Formula & Space group & Case & Theory & Superconducting Tc within the isotropic approximation to Eliashberg theory [K] & Anisotropic Eliashberg Tc (r2SCAN, with any spin-orbit correction) [K] & Electron-phonon coupling parameter λel-ph & ω_log (r2SCAN, with any SOC correction) [meV] & r2SCAN electronic specific heat coefficient γ, including any spin-orbit correction [mJ/(mol K²)] & London magnetic penetration depth of the defect-free crystal (r2SCAN plus any SOC correction) [nm] \\
\hline
Ti4TaN5 & I4/m & spin-orbit: if heavy & Eliashberg theory (on r²SCAN's linear response, with PBEsol's spin-orbit correction) & 15.4 & 15.3 & 0.92 & 27.3 & 18.09 & 38 \\